With DFT (PBEsol), we obtain for orthorhombic silver indium sulfide (Fdd2) an a of 8.206 Å, a lattice parameter b of 8.207 Å, a c-axis length of 11.33 Å, a ρ of 4.992 g cm⁻³ and a mean NN distance of 2.485 Å. Experimentally, AgInS2 (chalcopyrite, I-42d) has a density of 4.97 g/cm³.

With DFT (PBEsol), we obtain for orthorhombic Pt3PdSi4 (platinum palladium silicide) (Pmc2_1) an a of 3.572 Å, a lattice parameter b of 11.91 Å, a c-axis length of 5.571 Å, a ρ of 11.27 g cm⁻³, a mean NN distance of 2.424 Å and a shortest bond length from Pd to its first coordination sphere of 2.432 Å.